Formula	System	Theory	Remark	Result
adsorbate-free Ru(0001)	surface Ru atom (bonded to 9 Ru, and to N of the adsorbate; 0.1 Å above the adsorbate-free surface's top heavy atom) beside intact adsorbed tBuNH2, coverage 0.99 per nm²	PBEsol ΔSCF on r2SCAN+rVV10 geometries	its lab check passed, but had no case like this	Ru 3d5/2 binding energy (referenced to the Fermi level, calibrated to one measured line) 279.84 eV; XPS chemical shift of Ru 3d5/2 from the substrate component -0.15 eV
RuAl(110) (clean surface)	Ru atom (in O3Ru; bonded to 3 O, and to 2 Ru of the surface) of reacted RuO4 (split into O2Ru (on Al and Ru) and 2 × O (on Al and Ru)), coverage 1.00 per nm²	PBEsol ΔSCF on r2SCAN+rVV10 geometries	its lab check passed, but had no case like this; its calibration, in a metal, may not carry over; other products may be lower; less sure for a transition metal in a compound	Ru 3d5/2 binding energy (referenced to the Fermi level, calibrated to one measured line) 280.77 eV